Calculated properties

ZrOsAs [P-62m] by r²SCAN => average interband ε₂ between 800 and 2500 nm 27